{"formula": "germanium (100)-(2×1) whose dimers each hold one SH and one hydrogen, with all SH on the same side of the row", "case": "etch step (*Ge)2(*GeH)Ge(SH) + HF(g) + HF(g) → (*Ge)(*GeH)GeF(SH) + *GeH + HF(g) (HF breaking the Ge-Ge back bond, with a second HF as the proton's relay), at a site where one Ge atom starts bonded to S at 2.26, Ge at 2.45, Ge at 2.46, Ge at 2.50 Å, 1.28 nm² cell", "xc": "rev-vdW-DF2//r2SCAN+rVV10", "remark": "not checked against measurements; a better way to the gas may need less", "E_des of the gaseous product [eV]": 0.45}
{"formula": "NH₃* on hfac-precovered Rh(111) (1.3 hfac/nm²)", "case": "1.57 nm² cell, hfac: hexafluoroacetylacetonate", "xc": "r2SCAN+rVV10//rev-vdW-DF2", "remark": "the same calculation in rev-vdW-DF2 missed its lab check on clean surfaces; the slab's lower magnetic state isn't used", "E_ad (negative = bound) [eV]": -1.80}
{"formula": "RuCl₂(CO)₃* → RuCl₂(CO)₂* + CO* on Cl-precovered, Al-terminated RuAl(100) (3.7 Cl/nm²)", "case": "1.07 nm² cell", "xc": "optB88-vdW//rev-vdW-DF2", "remark": "the same calculation in rev-vdW-DF2 missed its lab check on clean surfaces' barriers; the search may have missed a lower arrangement of the layer", "intrinsic activation energy of the surface step, from the adsorbed reactant [eV]": 1.12, "E_TS − E(gas-phase reactant) [eV]": -3.17, "ΔΔE_TS (covered − clean, each vs. gas phase) [eV]": 0.63}
{"formula": "Si(100)-(2×1), with one H on each dimer atom", "case": "reaction Si-H* + Mn(EtCp)2 → Si-Mn(EtCp)* + EtCpH (ligand exchange on a hydrogen-ended surface), 1.18 nm² cell", "xc": "r2SCAN+rVV10", "remark": "its electronic state is in doubt; the gas's spin state is unsure; the saddle covers only a later part of the step", "ZPE correction to the transition state energy, referenced to the separated reactants [eV]": 0.04}
{"formula": "C-type scandium(III) oxide", "case": "aluminum substituting for scandium, on the Sc site with 6 O neighbours at a mean 2.12 Å, net spin 1 μB at charge +1 and 0 μB at charge 0, in a metastable form at charge 0", "xc": "HSE06", "remark": "from an extrapolated curve; such values missed their lab check", "E_rel (q = +1, from the q = 0 geometry) [eV]": 1.20, "S_HR in charge state +1, from the geometry of charge state 0": 27}
{"formula": "Hf_Mo substitutional defect near the interface of amorphous HfO₂ on 1L MoS₂", "case": "3.0 Å into the monolayer MoS2 from interface 2, at a site bonded to 6 S", "xc": "HSE06+D3(BJ)", "remark": "one site in one model; shallow levels aren't counted; a broken-symmetry spin state", "lowest-energy charge state when the Fermi level lies at the monolayer MoS₂ valence-band edge [e]": 1, "stable charge state with the Fermi level at the conduction band minimum of monolayer MoS₂ [e]": -2}
{"formula": "polar orthorhombic (Pca21) ZrO2 with Zn on 3.12% of the cation sites and compensating vacancies on 1.56% of the O sites", "case": "(001) film at +2% biaxial strain, one quasi-random Zr31ZnO63 cell", "xc": "r2SCAN+rVV10", "effective coordination number (ECN) of Zn": 5.0, "mean bond distance of Zn to its bonded neighbours [Å]": 2.083, "effective coordination number (ECN) of Zr": 6.5, "mean bond distance of Zr to its bonded neighbours [Å]": 2.151, "effective coordination number (ECN) of O": 3.3, "mean bond distance of O to its bonded neighbours [Å]": 2.150}
{"formula": "the reaction Ti(CH3CH(CH3)O)4(g) + 2 SiH3CH3(g) → TiSi2(s) + 4 CH3C(CH3)O(g) + 4 H2(g) + 2 CH4(g)", "xc": "ωB97M(2) with measured sublimation enthalpies and rev-vdW-DF2's formation energy of the solid", "remark": "the same calculation in ωB97M-V missed its lab check", "reaction enthalpy at 298 K [eV]": 3.99}
{"formula": "gaseous GaMe2(OEt)", "case": "name: ethoxodimethylgallium", "xc": "binary-encounter-Bethe (BEB) theory on G0W0 levels//ωB97X-D3(BJ)", "remark": "this method missed its lab check", "maximum total electron ionization cross section σ_max [Å²]": 17.3}
{"formula": "amorphous In-Ga-O with In:Ga = 1:5", "case": "O atom (neighbours Ga at 1.85 Å (which has 4 O), Ga at 1.88 Å (4 O), Ga at 1.97 Å (4 O); 2.48 Å from the defect) at an O vacancy (charge +2; the missing O was bonded to 4 Ga; nearest metals Ga at 2.1 Å, Ga at 2.3 Å, Ga at 2.4 Å, Ga at 2.7 Å and Ga at 3.1 Å), 1 eV broadening, energy scale calibrated to ZnO's measured peak", "xc": "r2SCAN with half a core hole", "remark": "not checked against measurements; a learned potential made the glass; includes a lasting rearrangement of the glass", "O K-edge absorption cross section at the 1st of 2 peaks [Mb]": 1.27, "σ_peak (O K-edge, 2nd of 2 peaks) [Mb]": 0.46}
{"formula": "IrSi", "sg": "Pnma", "case": "free-standing 1.25 nm thick (101) film, 18 atomic layers, both faces Ir-terminated and cut 0.21 Å above the next Si layer, 300 K, current along [010]", "xc": "PBEsol on rescaled r2SCAN geometries", "remark": "not checked against measurements; functionals differ widely on its moments", "G_ball/W (ΔE_F = -0.2 eV) [G₀/nm]": 8.61, "G_ball/W (ΔE_F = -0.1 eV) [G₀/nm]": 10.2, "G_ball/W (ΔE_F = +0.1 eV) [G₀/nm]": 10.3, "G_ball/W (ΔE_F = +0.2 eV) [G₀/nm]": 10.3}
{"formula": "gas-phase dissociative ionization e⁻ + PCl2(OSiMe3) → PCl(OSiMe3)⁺ + Cl + 2 e⁻", "xc": "CCSD(T)//ωB97X-D3(BJ)", "remark": "not checked against measurements", "thermochemical reaction threshold ΔE(0 K) [eV]": 10.59}
{"formula": "La-doped Σ3 (111)[11̄0] symmetric tilt grain boundary of fcc Cu", "case": "most stable site, one solute atom per 0.66 nm²", "xc": "r²SCAN", "r_min(La–Cu) measured from the solute [Å]": 2.68, "Bader charge of the La solute [e]": 1.09, "Voronoi volume of the La solute [Å³]": 14.1}
{"formula": "a 2-atom Au cluster on monolayer MoTe2", "case": "lowest heaped or upright form", "xc": "r2SCAN+rVV10", "closest Au···Au contact within the cluster [Å]": 2.49, "minimum distance to surface Te atoms [Å]": 2.53, "net Bader charge of the cluster [e]": -0.34, "Σm_Hirshfeld over the cluster atoms (spin only) [μ_B]": 0.0, "energy to detach the cluster from the support with its shape held frozen (positive if bound) [eV]": 1.63}
{"formula": "hydroxyl-terminated β-Ga₂O₃(010), 5.8 terminal OH and 5.8 bridging OH per nm²", "case": "reaction O-H* + Ti(OiPr)4 → O-Ti(OiPr)3* + iPrOH (first ligand exchange), 1.37 nm² cell", "xc": "rev-vdW-DF2//r2SCAN+rVV10", "remark": "not checked against measurements", "binding energy before reaction (negative if bound) [eV]": -1.41, "E_rxn (separated products vs. separated reactants) [eV]": -0.28, "energy of the separated products relative to the separated reactants, at the best site found [eV]": -1.45, "reaction energy to the adsorbed product state, referenced to the separated reactants, before desorption [eV]": -1.47, "product desorption energy [eV]": 1.19}
{"formula": "SiH₃CH₃ adsorbed on (100)-oriented, Co/Si-terminated CoSi after prior adsorption of 3.4 CO per nm²", "case": "1.17 nm² cell", "xc": "rev-vdW-DF2", "d_max(Si-H) within the adsorbate [Å]": 1.81}
{"formula": "wurtzite aluminium nitride", "case": "pair made of calcium substituting for aluminum and calcium substituting for aluminum, charge 0, spin 1, about C1 symmetry", "xc": "r2SCAN on HSE06 geometries", "total aluminum spin population [electrons]": -0.01, "total calcium spin population [electrons]": 0.10, "total nitrogen spin population [electrons]": 1.91}
{"formula": "α-cristobalite SiO₂(101) with a surface NH₂ density of 4.9 nm⁻²", "case": "reaction N-H* + WF6 → N-WF5* + HF (first ligand exchange), 1.63 nm² cell", "xc": "HSE06-D3(BJ)//r2SCAN+rVV10", "remark": "r2SCAN+rVV10 missed its lab check on barriers; the surface is metastable, as it has a lower form", "reaction barrier with respect to the adsorbed initial state [eV]": 0.74, "transition-state energy relative to the separated reactants [eV]": -0.14, "activation energy of the back reaction from an intermediate [eV]": 0.53, "overall barrier E_b (biggest climb from any state to a downstream state, up to and including desorption) [eV]": 0.96}
{"formula": "Si–O bond cleavage in the low-k organosilicate cluster model Si(CH₃)(OH)₂–OSi(OH)₃ by HF with HCl in aqueous solution", "case": "3 further explicit waters, etchant at 1 mol/L, its parts already together, associative path", "xc": "ωB97M-V/SMD//B3LYP-D4", "remark": "this method missed its lab check", "reactant complex (RC) electronic energy relative to infinitely separated reactants [kJ mol⁻¹]": -71.5, "electronic energy of the first transition structure (Si–F formation accompanied by 2 H transfers) measured from the reactants at infinite separation [kJ mol⁻¹]": -32.1, "electronic energy of adduct IM1 with respect to the separated reactants [kJ mol⁻¹]": -52.0, "electronic energy of TS2 (H transfer) relative to the separated reactants [kJ mol⁻¹]": -31.6, "electronic energy change on forming the second intermediate (an adduct) from the isolated reactants [kJ mol⁻¹]": -41.2, "TS3 electronic energy referenced to the free reactants (Si-O bond-breaking and H-transfer step) [kJ mol⁻¹]": -34.3}
{"formula": "α-Ti", "sg": "P63/mmc", "case": "Pt on Ti's site next to a vacancy of Ti, in the lowest form on its migration path", "xc": "RPBE", "on-site magnetic moment of the solute [μ_B]": 0.0, "defect-induced change in total magnetic moment [μ_B]": 0.0}
{"formula": "amorphous indium gallium zinc oxide with an atomic ratio of In:Ga:Zn = 10:1:1", "case": "O atom (neighbours Ga at 1.86 Å (which has 4 O), In at 2.03 Å (5 O), In at 2.10 Å (6 O)), defect-free, quenched sample 7", "xc": "HSE06 ΔSCF on r2SCAN geometries", "remark": "not checked against measurements; a learned potential made the glass", "XPS chemical shift ΔE_b of the O 1s level relative to its mean in the defect-free film [eV]": 0.18}
{"formula": "amorphous indium gallium zinc oxide with an atomic ratio of In:Ga:Zn = 2:1:2", "case": "Zn atom (neighbours O at 1.90, 1.96, 2.03 and 2.08 Å; nearest metal Zn at 2.68 Å; 3.79 Å from the defect) at interstitial H (charge +1; as a hydroxyl; nearest metals Zn at 2.4 Å, Zn at 2.5 Å, Zn at 2.5 Å, In at 2.6 Å and In at 3.0 Å)", "xc": "HSE06 ΔSCF on r2SCAN geometries", "remark": "not checked against measurements; a learned potential made the glass; includes a lasting rearrangement of the glass; without the cell's charged background, about 0.2 eV higher per unit of positive charge", "XPS chemical shift ΔE_b of the Zn 2p level relative to its mean in the defect-free film [eV]": -0.12}
{"formula": "amorphous In-Zn-O with In:Zn = 2:1", "case": "In atom (bonded to 5 O; to 6 O without the defect; 1.80 Å from the defect) at an O vacancy with one H 3.7 Å away (charge -1; as H on metal; the missing O was bonded to 1 In and 2 Zn; the metals nearest to the vacant site are Zn at 1.7 Å, In at 1.8 Å, Zn at 1.8 Å, Zn at 3.0 Å and In at 3.4 Å)", "xc": "HSE06 on r2SCAN geometries", "remark": "such values missed their lab check, which had only other elements; a learned potential made the glass; it may ionize in a larger cell; metals trap two of the electrons, and in HSE06 such forms are almost never as stable as charge +1", "¹¹⁵In quadrupolar coupling constant C_Q [MHz]": 191}
{"formula": "InGaZnO₄:Sn (R3m) at a doping concentration of 7.7×10²⁰ cm⁻³ (6.25% of Zn replaced)", "case": "crystal with Ga and Zn in separate layers, periodic array of neutral dopants, at the undoped r2SCAN lattice, no spin-orbit coupling", "xc": "r²SCAN", "remark": "the same calculation in HSE06 missed its lab check", "BM shift (undoped host, RBA, same electron density n) [eV]": 1.439, "m*_e,opt of the undoped host in the RBA at matched carrier density [m_0]": 0.498, "rigid-band unscreened plasma energy of the pristine host at equal electron density [eV]": 2.06}
{"formula": "initially clean β-Si₃N₄(101̄0) surface after adsorption of 1.5 HBr molecules per nm²", "case": "1.32 nm² cell", "xc": "r2SCAN+rVV10", "remark": "a rebuilt layer, which a real surface needn't reach", "number of broken back bonds per cell": 3}
{"formula": "surface reaction N₂H₄(ads) → 2 NH₂(ads) on Ru(0001) with C₂H₅ preadsorbed at a coverage of 5.9 nm⁻²", "case": "1.02 nm² cell", "xc": "rev-vdW-DF2", "remark": "this method missed its lab check on clean surfaces' barriers; any barrier to entering the layer is left out", "E_TS − E(gas-phase reactant) [eV]": -0.20}
{"formula": "the reaction MoH2(EtCp)2* → MoH2(cyclo[C(CHCH3)CHCHCHCH])(EtCp)* + H* on Mo(110) precovered with 9.1 NH per nm²", "case": "1.75 nm² cell", "xc": "harmonic transition-state theory on RPBE//rev-vdW-DF2", "remark": "the layer has a lower arrangement that the search missed; the layer rearranges into a higher form than its reference, and a lower one may exist; may be too fast, as any rise to the separated fragments isn't counted", "log10 of the reactive sticking coefficient at 300 °C, neglecting site blocking by the layer": -19.3}
{"formula": "As₂Se₃ with an amorphous structure", "case": "one N2 molecule", "xc": "r2SCAN+rVV10", "remark": "not checked against measurements; a learned potential made the glass", "energy of solution at the energetically preferred site (w.r.t. the free gas, negative means bound, median of 5 model cells) [eV]": -0.10, "median of the minimum-energy-site solution energies of 5 cells (ZPVE included, free gas as reference, negative means bound) [eV]": -0.07}
{"formula": "reaction Pt(CH2CHCH2)2* → Pt(CH2CHCH2)* + CH2CHCH2* on Si-terminated PtSi(011) (axes b < a < c) precovered with 3.8 N(CH3)2 per nm²", "case": "1.58 nm² cell", "xc": "RPBE//rev-vdW-DF2", "remark": "it binds differently on the clean surface", "ΔΔE_TS (covered − clean, each vs. gas phase) [eV]": 3.37}
{"formula": "Ta₂C (ditantalum carbide)", "sg": "P3̄m1", "case": "Ti dissolved, rich limits set by the pure elements or spontaneous vacancies, ignoring other compounds", "xc": "optB86b-vdW on r2SCAN geometries", "remark": "the same calculation in r2SCAN missed its lab check", "equilibrium activation energy Q for diffusion via Ta vacancies in the Ta-rich limit, measured from its lowest-energy site [eV]": 8.58, "activation energy for Ta-vacancy-mediated diffusion at equilibrium under C-rich conditions, referenced to the most stable site [eV]": 7.59}
{"formula": "adsorbed SiH₂I₂ → adsorbed SiHI₂ + adsorbed H on Ni/Si-terminated NiSi(111) bearing 1.3 iPr-amd ligands per nm²", "case": "1.54 nm² cell, iPr-amd: N,N'-diisopropylacetamidinate", "xc": "harmonic transition-state theory on rev-vdW-DF2", "remark": "this method missed its lab check on clean surfaces' barriers; an adsorbed state may be short-lived", "lg(k_fwd/s⁻¹) at 200 °C": 11.3, "lg(k_fwd/s⁻¹) at 300 °C": 11.4, "lg(k_fwd/s⁻¹) at 400 °C": 11.5}
{"formula": "amorphous Ga-Zn-O with Ga:Zn = 1:2", "case": "Zn atom (neighbours O at 1.85, 1.86 and 2.00 Å; nearest metal Zn at 2.87 Å; 4.52 Å from the defect) at an O vacancy holding one H (charge 0; as H on metal; the missing O was bonded to 1 Ga and 2 Zn; nearest metals Zn at 1.7 Å, Ga at 1.9 Å, Zn at 2.3 Å, Zn at 3.2 Å and Zn at 3.4 Å)", "xc": "LAK on r2SCAN geometries", "remark": "a learned potential made the glass; it may ionize in a larger cell; this form is never the stable one in HSE06", "site-projected s spin magnetisation (PAW sphere) [electrons]": 0.004, "on-site p spin magnetisation within the PAW radius [electrons]": 0.002, "d-projected spin population within the atomic PAW sphere [electrons]": 0.000}